Simulation summary

NH2NH adsorbed on O-precovered Mo(110) with 10.7 O atoms per nm² (1.12 nm² cell) was studied in rev-vdW-DF2 (remark: the layer has a lower arrangement that the search missed), where its smallest bond length between N of the adsorbate and Mo of the surface equals 2.11 angstrom, its r(N–H) within the adsorbate equals 1.03 angstrom and its length of the N–N bond in the adsorbed state equals 1.44 angstrom.